Simulation summary

## Ga4InPAs4(010) slab (Imm2), film thickness 6.0 Å
r2SCAN meta-GGA results
E_vac − E_CBM: 4.77 eV